{"formula": "Ga4Ru4Ca3", "sg": "I-43m", "xc": "r²SCAN", "unscreened Drude plasma energy [eV]": 1.78, "lowest volume plasmon energy Ep [eV]": 12.27, "plasmonic quality factor −ε1/ε2 at 633 nm": 0.57, "total solar absorptance of an opaque surface [%]": 40, "luminous transmittance of a 10 nm thick film [%]": 39, "mean imaginary dielectric constant ε₂ due to interband transitions at wavelengths of 800 to 2500 nm": 51}
{"formula": "In8Mg3", "sg": "C2/m", "xc": "r²SCAN", "unscreened Drude plasma energy [eV]": 7.62, "lowest principal unscreened plasma frequency [eV]": 7.47, "lowest volume plasmon energy Ep [eV]": 11.29, "plasmonic quality factor −ε1/ε2 at 633 nm": 2.5, "total solar absorptance of an opaque surface [%]": 11, "luminous transmittance of a 10 nm thick film [%]": 14}
{"formula": "RhZrSi", "sg": "Pnma", "xc": "r²SCAN", "unscreened Drude plasma energy [eV]": 3.01, "lowest principal unscreened plasma frequency [eV]": 2.51, "lowest volume plasmon energy Ep [eV]": 19.55, "total solar absorptance of an opaque surface [%]": 48, "luminous transmittance of a 10 nm thick film [%]": 24, "hyperbolic spectral bandwidth Δ(ħω) [eV]": 0.00}
{"formula": "CrMoNb2", "sg": "P4/mmm", "xc": "r²SCAN", "unscreened Drude plasma energy [eV]": 5.83, "lowest principal unscreened plasma frequency [eV]": 4.47, "lowest volume plasmon energy Ep [eV]": 11.46, "total solar absorptance of an opaque surface [%]": 35, "luminous transmittance of a 10 nm thick film [%]": 14, "hyperbolic spectral bandwidth Δ(ħω) [eV]": 0.00}
{"formula": "Tl2KSb", "sg": "Cmcm", "xc": "r²SCAN+rVV10", "unscreened Drude plasma energy [eV]": 1.93, "lowest principal unscreened plasma frequency [eV]": 1.87, "lowest volume plasmon energy Ep [eV]": 10.45, "total solar absorptance of an opaque surface [%]": 53, "luminous transmittance of a 10 nm thick film [%]": 20, "hyperbolic spectral bandwidth Δ(ħω) [eV]": 0.00}
{"formula": "CuNiCo", "sg": "P4/nmm", "xc": "r²SCAN", "unscreened Drude plasma energy [eV]": 6.61, "lowest principal unscreened plasma frequency [eV]": 6.36, "lowest volume plasmon energy Ep [eV]": 11.31, "plasmonic quality factor −ε1/ε2 at 633 nm": 0.58, "total solar absorptance of an opaque surface [%]": 28, "luminous transmittance of a 10 nm thick film [%]": 22}
{"formula": "La5Pd2Au5", "sg": "C2/m", "xc": "r²SCAN", "unscreened Drude plasma energy [eV]": 3.05, "lowest principal unscreened plasma frequency [eV]": 2.34, "lowest volume plasmon energy Ep [eV]": 11.57, "plasmonic quality factor −ε1/ε2 at 633 nm": 0.55, "total solar absorptance of an opaque surface [%]": 41, "luminous transmittance of a 10 nm thick film [%]": 43}
{"formula": "PtLa2Se", "sg": "R-3m", "xc": "r²SCAN+rVV10", "unscreened Drude plasma energy [eV]": 2.45, "lowest principal unscreened plasma frequency [eV]": 1.62, "lowest volume plasmon energy Ep [eV]": 11.11, "total solar absorptance of an opaque surface [%]": 60, "luminous transmittance of a 10 nm thick film [%]": 73, "hyperbolic spectral bandwidth Δ(ħω) [eV]": 0.00}
{"formula": "InAuLa", "sg": "P-62m", "xc": "r²SCAN", "unscreened Drude plasma energy [eV]": 2.78, "lowest principal unscreened plasma frequency [eV]": 2.13, "lowest volume plasmon energy Ep [eV]": 12.19, "plasmonic quality factor −ε1/ε2 at 633 nm": 0.15, "total solar absorptance of an opaque surface [%]": 42, "luminous transmittance of a 10 nm thick film [%]": 21}
{"formula": "InCu3Ni2", "sg": "P6/mmm", "xc": "r²SCAN", "unscreened Drude plasma energy [eV]": 5.23, "lowest principal unscreened plasma frequency [eV]": 5.18, "lowest volume plasmon energy Ep [eV]": 12.34, "plasmonic quality factor −ε1/ε2 at 633 nm": 0.25, "total solar absorptance of an opaque surface [%]": 36, "luminous transmittance of a 10 nm thick film [%]": 29}
{"formula": "Ru5Zr2B2P", "sg": "P4/mbm", "xc": "r²SCAN", "unscreened Drude plasma energy [eV]": 3.04, "lowest principal unscreened plasma frequency [eV]": 2.00, "lowest volume plasmon energy Ep [eV]": 22.77, "total solar absorptance of an opaque surface [%]": 49, "luminous transmittance of a 10 nm thick film [%]": 17, "hyperbolic spectral bandwidth Δ(ħω) [eV]": 0.00}
{"formula": "YNiIr2B", "sg": "P4/mmm", "xc": "r²SCAN", "unscreened Drude plasma energy [eV]": 2.24, "lowest principal unscreened plasma frequency [eV]": 2.16, "lowest volume plasmon energy Ep [eV]": 14.50, "total solar absorptance of an opaque surface [%]": 48, "luminous transmittance of a 10 nm thick film [%]": 20, "hyperbolic spectral bandwidth Δ(ħω) [eV]": 0.00}
{"formula": "Y3Ni4Ga4", "sg": "I-43m", "xc": "r²SCAN", "unscreened Drude plasma energy [eV]": 2.93, "lowest volume plasmon energy Ep [eV]": 13.98, "plasmonic quality factor −ε1/ε2 at 633 nm": 0.15, "total solar absorptance of an opaque surface [%]": 46, "luminous transmittance of a 10 nm thick film [%]": 29, "mean imaginary dielectric constant ε₂ due to interband transitions at wavelengths of 800 to 2500 nm": 34}
{"formula": "Ni2CeGe2", "sg": "I4/mmm", "xc": "r²SCAN", "unscreened Drude plasma energy [eV]": 3.27, "lowest principal unscreened plasma frequency [eV]": 3.22, "lowest volume plasmon energy Ep [eV]": 16.03, "plasmonic quality factor −ε1/ε2 at 633 nm": 0.24, "total solar absorptance of an opaque surface [%]": 46, "luminous transmittance of a 10 nm thick film [%]": 43}
{"formula": "Ga2Rh3Ta", "sg": "P4/mmm", "xc": "r²SCAN", "unscreened Drude plasma energy [eV]": 5.28, "lowest principal unscreened plasma frequency [eV]": 5.09, "lowest volume plasmon energy Ep [eV]": 21.37, "total solar absorptance of an opaque surface [%]": 43, "luminous transmittance of a 10 nm thick film [%]": 21, "hyperbolic spectral bandwidth Δ(ħω) [eV]": 0.00}
{"formula": "TlRb2Sb2", "sg": "C2/m", "xc": "r²SCAN+rVV10", "unscreened Drude plasma energy [eV]": 1.95, "lowest principal unscreened plasma frequency [eV]": 1.34, "lowest volume plasmon energy Ep [eV]": 10.41, "total solar absorptance of an opaque surface [%]": 67, "luminous transmittance of a 10 nm thick film [%]": 49, "hyperbolic spectral bandwidth Δ(ħω) [eV]": 0.00}
{"formula": "IrScBa2O6", "sg": "Fm-3m", "xc": "r²SCAN", "unscreened Drude plasma energy [eV]": 2.01, "lowest volume plasmon energy Ep [eV]": 0.98, "transparency bandwidth above the plasmon resonance [eV]": 0.97, "total solar absorptance of an opaque surface [%]": 78, "luminous transmittance of a 10 nm thick film [%]": 70, "mean imaginary dielectric constant ε₂ due to interband transitions at wavelengths of 800 to 2500 nm": 0.32}
{"formula": "BaSr2Al2Sn2", "sg": "Immm", "xc": "r²SCAN", "unscreened Drude plasma energy [eV]": 2.19, "lowest principal unscreened plasma frequency [eV]": 0.78, "lowest volume plasmon energy Ep [eV]": 0.63, "interband transition threshold [eV]": 0.77, "transparency bandwidth above the plasmon resonance [eV]": 0.14, "total solar absorptance of an opaque surface [%]": 58}
{"formula": "RhTe2 (rhodium ditelluride)", "sg": "C2/m", "xc": "r²SCAN", "unscreened Drude plasma energy [eV]": 2.33, "lowest principal unscreened plasma frequency [eV]": 1.11, "lowest volume plasmon energy Ep [eV]": 18.64, "total solar absorptance of an opaque surface [%]": 48, "luminous transmittance of a 10 nm thick film [%]": 17, "hyperbolic spectral bandwidth Δ(ħω) [eV]": 0.05}
{"formula": "GaFeNi2", "sg": "P4/mmm", "xc": "r²SCAN", "unscreened Drude plasma energy [eV]": 5.34, "lowest volume plasmon energy Ep [eV]": 17.44, "plasmonic quality factor −ε1/ε2 at 633 nm": 0.09, "total solar absorptance of an opaque surface [%]": 38, "luminous transmittance of a 10 nm thick film [%]": 19, "hyperbolic spectral bandwidth Δ(ħω) [eV]": 0.00}
{"formula": "Pd2RhSc5", "sg": "Pbam", "xc": "r²SCAN", "unscreened Drude plasma energy [eV]": 2.24, "lowest principal unscreened plasma frequency [eV]": 1.86, "lowest volume plasmon energy Ep [eV]": 11.94, "plasmonic quality factor −ε1/ε2 at 633 nm": 0.21, "total solar absorptance of an opaque surface [%]": 45, "luminous transmittance of a 10 nm thick film [%]": 34}
{"formula": "Ga4Ir2NiSr", "sg": "R-3m", "xc": "r²SCAN", "unscreened Drude plasma energy [eV]": 4.57, "lowest principal unscreened plasma frequency [eV]": 1.83, "lowest volume plasmon energy Ep [eV]": 15.09, "plasmonic quality factor −ε1/ε2 at 633 nm": 0.38, "total solar absorptance of an opaque surface [%]": 42, "luminous transmittance of a 10 nm thick film [%]": 33}
{"formula": "Cu2PdMg6", "sg": "Immm", "xc": "r²SCAN", "unscreened Drude plasma energy [eV]": 5.22, "lowest principal unscreened plasma frequency [eV]": 4.90, "lowest volume plasmon energy Ep [eV]": 10.83, "plasmonic quality factor −ε1/ε2 at 633 nm": 1.7, "total solar absorptance of an opaque surface [%]": 19, "luminous transmittance of a 10 nm thick film [%]": 28}
{"formula": "Ir5La2P3", "sg": "Ibam", "xc": "r²SCAN", "unscreened Drude plasma energy [eV]": 2.32, "lowest principal unscreened plasma frequency [eV]": 1.85, "lowest volume plasmon energy Ep [eV]": 16.38, "total solar absorptance of an opaque surface [%]": 47, "luminous transmittance of a 10 nm thick film [%]": 27, "hyperbolic spectral bandwidth Δ(ħω) [eV]": 0.00}
{"formula": "Mo6PbSe8 Chevrel phase", "xc": "r²SCAN", "unscreened Drude plasma energy [eV]": 1.24, "lowest principal unscreened plasma frequency [eV]": 1.11, "lowest volume plasmon energy Ep [eV]": 19.24, "total solar absorptance of an opaque surface [%]": 60, "luminous transmittance of a 10 nm thick film [%]": 31, "hyperbolic spectral bandwidth Δ(ħω) [eV]": 0.00}
{"formula": "NiPdTaTe3", "sg": "P21/m", "xc": "r²SCAN+rVV10", "unscreened Drude plasma energy [eV]": 2.18, "lowest principal unscreened plasma frequency [eV]": 0.70, "lowest volume plasmon energy Ep [eV]": 17.39, "total solar absorptance of an opaque surface [%]": 58, "luminous transmittance of a 10 nm thick film [%]": 33, "hyperbolic spectral bandwidth Δ(ħω) [eV]": 0.00}
{"formula": "AlGa2Cu9", "sg": "P4/mmm", "xc": "r²SCAN", "unscreened Drude plasma energy [eV]": 8.44, "lowest principal unscreened plasma frequency [eV]": 8.33, "lowest volume plasmon energy Ep [eV]": 16.49, "plasmonic quality factor −ε1/ε2 at 633 nm": 1.1, "total solar absorptance of an opaque surface [%]": 21, "luminous transmittance of a 10 nm thick film [%]": 37}
{"formula": "CoFe3", "sg": "P4/mmm", "xc": "r²SCAN", "unscreened Drude plasma energy [eV]": 6.32, "lowest principal unscreened plasma frequency [eV]": 6.20, "lowest volume plasmon energy Ep [eV]": 7.06, "plasmonic quality factor −ε1/ε2 at 633 nm": 0.04, "total solar absorptance of an opaque surface [%]": 38, "luminous transmittance of a 10 nm thick film [%]": 24}
{"formula": "AuPd5H4", "sg": "C2/m", "xc": "r²SCAN", "unscreened Drude plasma energy [eV]": 5.09, "lowest principal unscreened plasma frequency [eV]": 4.25, "plasmonic quality factor −ε1/ε2 at 633 nm": 0.38, "total solar absorptance of an opaque surface [%]": 37, "luminous transmittance of a 10 nm thick film [%]": 29, "hyperbolic spectral bandwidth Δ(ħω) [eV]": 0.00}
{"formula": "AlW3", "sg": "Cmmm", "xc": "r²SCAN", "unscreened Drude plasma energy [eV]": 5.41, "lowest principal unscreened plasma frequency [eV]": 4.55, "lowest volume plasmon energy Ep [eV]": 23.98, "total solar absorptance of an opaque surface [%]": 42, "luminous transmittance of a 10 nm thick film [%]": 14, "hyperbolic spectral bandwidth Δ(ħω) [eV]": 0.00}
{"formula": "PbTh2C", "sg": "R-3m", "xc": "r²SCAN", "unscreened Drude plasma energy [eV]": 4.49, "lowest principal unscreened plasma frequency [eV]": 2.56, "lowest volume plasmon energy Ep [eV]": 13.82, "total solar absorptance of an opaque surface [%]": 45, "luminous transmittance of a 10 nm thick film [%]": 27, "hyperbolic spectral bandwidth Δ(ħω) [eV]": 0.00}
{"formula": "Au4Sr3", "sg": "R-3", "xc": "r²SCAN", "unscreened Drude plasma energy [eV]": 3.26, "lowest principal unscreened plasma frequency [eV]": 3.07, "plasmonic quality factor −ε1/ε2 at 633 nm": 0.03, "total solar absorptance of an opaque surface [%]": 47, "luminous transmittance of a 10 nm thick film [%]": 38, "hyperbolic spectral bandwidth Δ(ħω) [eV]": 0.00}